Computed values

## HgZn2MgSe4 (Pmm2, no. 25), under biaxial strain of +1% in the (001) plane
r²SCAN results
calculated band gap: 1.25 eV

## MoZrHf2N4 (P3m1, no. 156), +0.8% uniaxial deformation along [11-20]
PBEsol results
mean density of states in a window of roughly ±0.2 eV centred on EF: 0.391 states/eV per atom
total energy per atom referenced to zero strain: 0.638 meV per atom
uniaxial stress (+ tensile, − compressive): 2.720 GPa

## AlB3N2As2 (Imm2, no. 44)
PBE+D3(BJ) results
mean density of states in a window of roughly ±0.2 eV centred on EF: 0.042 states/eV per atom

## Ir3LaSi2 (P6/mmm, no. 191), at 7.5 gigapascals
r²SCAN results
calculated band gap: 0.00 eV

## Pd3Fe (Pmmm, no. 47), with the lattice vectors of FeCo3
WC results
net spin moment: 0.85 Bohr magnetons per atom
observed: unstrained Pd3Fe (Cu3Au type, Pm-3m): saturation moment per atom 1.1 μB (polycrystal, atomically ordered, extrapolated to 0 K, magnetisation)

## Mo2SeTe3 (P3m1, no. 156)
rev-vdW-DF2 results
calculated smallest direct gap: 0.844 eV

## NbTaAl2O8 (Cm, no. 8)
PBEsol results
average volume per atom: 11.8 Å3/atom

## CdSnO3 (R32), on the lattice of ZnSnO3
PBEsol results
hole effective mass (harmonic mean over directions): 1.284 m_0